[r2SCAN+D3(BJ)] Sn₄S₅Te₃ (space group P3m1), neutral Sn monovacancy (V_Sn) (site 1 of 4), 36-atom cell: mean outward shift of the defect site's first shell of neighbours = 0.718 Å, largest shift of a host atom = 1.505 Å